First-principles data

Cd3Pt4Li (I4/mmm), on the lattice of Cd3Pt4In by HSE → average DOS within approximately ±0.2 eV of the Fermi level 0.256 states/eV per atom
TaNb3CN (Cm) by r²SCAN → average DOS within approximately ±0.2 eV of the Fermi level 0.578 states/eV per atom, ħω_p (directional average) 4.555 eV, direction-averaged resistivity scaling figure of merit (ρ_0λ) 10.91 10⁻¹⁶ Ω m²
tetragonal Nb2 Ti1 (I4/mmm, No. 139) by GGA-PBEsol → average DOS within approximately ±0.2 eV of the Fermi level 1.765 states/eV per atom, average band velocity magnitude at E_F 3.272 10⁵ m/s, ħω_p (directional average) 6.314 eV, Drude ħω_p (ab-plane component) 6.809 eV, Drude plasma energy ħω_p along the c axis 5.183 eV, direction-averaged resistivity scaling figure of merit (ρ_0λ) 4.929 10⁻¹⁶ Ω m²
hexagonal vanadium(II) sulfide (P-6m2, No. 187) by optB88-vdW → average DOS within approximately ±0.2 eV of the Fermi level 0.786 states/eV per atom, average band velocity magnitude at E_F 3.323 10⁵ m/s
trigonal Ag1 In3 La2 (P3m1, No. 156), at 1.5 GPa by WC → average DOS within approximately ±0.2 eV of the Fermi level 0.237 states/eV per atom
ZrTiPt (P4/nmm) by r²SCAN → average DOS within approximately ±0.2 eV of the Fermi level 0.577 states/eV per atom
monoclinic C3 Pb1 Si3 Sn1 (Pm, No. 6), +1% biaxial strain in the (001) plane by HSE → average DOS within approximately ±0.2 eV of the Fermi level 0.230 states/eV per atom, E_strained − E_unstrained 2.323 meV per atom, avg. in-plane stress (+ = tension) 2.453 GPa
Heusler ZrPd2Al, +1% biaxial strain in the (001) plane by r²SCAN → average DOS within approximately ±0.2 eV of the Fermi level 0.648 states/eV per atom, average band velocity magnitude at E_F 4.126 10⁵ m/s, E_strained − E_unstrained 0.884 meV per atom, avg. in-plane stress (+ = tension) 1.033 GPa
NbTiCN (R3m) by HSE → average DOS within approximately ±0.2 eV of the Fermi level 0.273 states/eV per atom, average band velocity magnitude at E_F 7.601 10⁵ m/s
LaPdGeC (P4/nmm) by r²SCAN → average DOS within approximately ±0.2 eV of the Fermi level 0.369 states/eV per atom
tetragonal Sb1 Sc1 Se1 (P4/nmm, No. 129), +4.5% uniaxial strain along [001], other dimensions held by r²SCAN → average DOS within approximately ±0.2 eV of the Fermi level 0.429 states/eV per atom, E_strained − E_unstrained 14.39 meV per atom, uniaxial stress (+ tensile, − compressive) 3.957 GPa
tetragonal P3 Se1 Y4 (I4/mmm, No. 139) by optB86b-vdW → average DOS within approximately ±0.2 eV of the Fermi level 0.212 states/eV per atom
tetragonal Al2 Cu1 Ir2 Ni1 Ti2 (P-4m2, No. 115) by MS-PBEl → average DOS within approximately ±0.2 eV of the Fermi level 0.703 states/eV per atom
NbPt3 (P63/mmc) by WC → average DOS within approximately ±0.2 eV of the Fermi level 0.647 states/eV per atom
Si4GeSn3 (R3m), -2% biaxial strain in the (0001) plane by TM → average DOS within approximately ±0.2 eV of the Fermi level 0.213 states/eV per atom
orthorhombic Li1 Si1 Sr2 (Amm2, No. 38) by vdW-DF3-opt1 → average DOS within approximately ±0.2 eV of the Fermi level 0.757 states/eV per atom, average band velocity magnitude at E_F 2.581 10⁵ m/s